DFT (PBEsol) predicts that diffusion of Ag along the (10-11)[1-210] symmetric tilt GB in hcp Ru (remark: the same calculation in r2SCAN missed its lab check) has an Em of the Ag–vacancy complex on Ru sites, ∥ [1-210] of 2.22 eV and an Em of the Ag–vacancy complex on Ru sites, ∥ [10-1-2] of 2.88 eV.